compound  symmetry  theory  formation energy from the elements [eV/atom]
YNbSe4  I41/a  PBEsol  -0.98